Simulation summary

[harmonic transition-state theory on optB88-vdW//rev-vdW-DF2] H loss from CHCHCHCHCH* to give CHCHCHCCH* and H* on the Si-terminated (10-11) facet of hexagonal-phase MoSi2 (remark: the same calculation in rev-vdW-DF2 missed its lab check on barriers): log10(kf/s⁻¹) at 200 °C = 3.4, log10(kf/s⁻¹) at 300 °C = 5.1, log10(kf/s⁻¹) at 400 °C = 6.3, log10 of the reverse rate coefficient in s⁻¹ per surface site at 300 °C, for unit coverages of the reacting species = 3.6
[PBEsol (partly with r2SCAN force constants) + T-matrix and Boltzmann transport] zinc-blende GaP (F-43m), O on P's site, charge -1, no free-carrier scattering, 1e20 defects/cm³ (remark: the same calculation in r2SCAN missed its lab check on dopants that give free carriers; the defect's scattering is probably a little low; from a small supercell, whose images affect the defect strongly): lattice contribution to thermal conductivity at 300 K including boundary scattering with Lb = 20 nm = 6.09 W/m-K, lattice contribution to thermal conductivity at 300 K including boundary scattering with Lb = 100 nm = 12.7 W/m-K, lattice contribution to thermal conductivity at 300 K including boundary scattering with Lb = 1000 nm = 24.5 W/m-K
[one-shot HSE06 on r2SCAN+rVV10 orbitals and geometries] free-standing (001) slab of polar orthorhombic (Pca21) ZrO2 with 4 cation layers, polar axis c, with 2 H2O taken up on each face and 1 × (H⁺ taken off on the positive face and H⁺ added on the negative face) per 27 Å² cell (remark: not checked against measurements; sensitive to the arrangement of H; the k-mesh can miss a band edge): electron affinity χ of the positively poled surface, referenced to the bulk conduction band minimum = 1.24 eV, electron affinity (EA) based on the bulk conduction band edge, on the face with negative polarisation charge = 0.84 eV
[PBE0-D3(BJ)//ωB97X-D3(BJ)] cleavage of the InCl2–OCH2CF3 bond in gas-phase InCl2(OCH2CF3) (remark: not checked against measurements): bond strength (BDE, 0 K) = 2.89 eV
[ωB97M-V/SMD//B3LYP-D4 with no outer waters] aqueous species VO(C2HO4)(OH)(H2O)2⁺, distorted octahedral, singlet, ligand bound by 2 carboxyl O, protonated at carboxyl O; ligand, in any protonation state: oxalate: HOMO energy = -11.283 eV, energy of the lowest unoccupied molecular orbital (which may be diffuse) = -1.642 eV, solvation free energy (continuum model) = -373.6 kJ mol⁻¹, total dipole moment (COM origin) = 14.11 D
[ωB97M-V//r2SCAN+rVV10] a-HfO2 (6.7 OH/nm²), reaction Hf(NEtMe)4 → HfC12H32N4(H)* (in which the surface's O-H bond parts, with what it took from the surface in brackets; Hf(NEtMe)4 = tetrakis(ethylmethylamido)hafnium) at a full inhibitor layer of acetylacetone (enol) (bound by Hacac + OH* → C5H7O2* + H2O; 3.3 per nm²), 1.19 nm² cell (remark: not checked against measurements; one patch of a glass that a learned potential made): transition-state energy relative to the separated reactants = 0.46 eV, ETS(inhibited) − ETS(uninhibited), each at its best site = 2.11 eV
[ωB97M-V//ωB97X-D3(BJ)] the gas-phase dissociation AsH2(SH)⁻ → AsH(SH) + H⁻ (remark: not checked against measurements): energy of dissociation at 0 K = 2.39 eV
[r2SCAN meta-GGA] α-quartz silica, native O interstitial next to a native O interstitial, charge -2 (remark: such values missed their lab check; the frozen core may make Si's shifts 10 to 20% too large): initial-state Si 2p BE shift vs. pristine bulk (one atom, 1.5 Å from defect center) = -2.31 eV, initial-state Si 2p BE shift vs. pristine bulk (one atom, 2.1 Å from defect center) = -1.89 eV, initial-state Si 2p BE shift vs. pristine bulk (one atom, 3.0 Å from defect center) = -2.07 eV